{"compound": "orthorhombic Ge3SnO8", "space_group": "Pmmm, No. 47", "method": "PET-OMat-S (machine-learned potential)", "mean lattice thermal conductivity at 300 K [W/(m K)]": 18.22, "mean lattice thermal conductivity at 300 K with a single isotope of each element [W/(m K)]": 18.82}
{"compound": "orthorhombic Zr4Pt3HfN2", "space_group": "Fmmm, No. 69", "method": "HSE06 hybrid DFT", "calculated band gap [eV]": 0.0}
{"compound": "Ga4P2AsSb", "space_group": "P3m1", "method": "r2SCAN meta-GGA", "lowest optical phonon at the zone centre (negative if imaginary) [cm⁻¹]": 44.95}
{"compound": "tetragonal GaTi4Si", "space_group": "I422, No. 97", "method": "MACE-MPA-0 (machine-learned potential)", "volume [Å³/atom]": 16}
{"compound": "monoclinic barium pernitride (BaN2)", "space_group": "C2/c, No. 15", "method": "DFT-LDA", "density of states within about 0.2 eV of the Fermi level [states/eV per atom]": 0.466}
{"compound": "tetragonal PtPd3GeSi3", "space_group": "P4mm, No. 99", "method": "GGA-PBEsol", "energy of formation [eV/atom]": -0.4}
{"compound": "SnSTe", "space_group": "F-43m", "method": "GGA-PBEsol", "remark": "without LO-TO splitting", "top optical phonon [cm-1]": 290}
{"compound": "rhombohedral BaB2ZrO6", "space_group": "R-3, No. 148", "method": "r2SCANh", "calculated band gap [eV]": 5.8}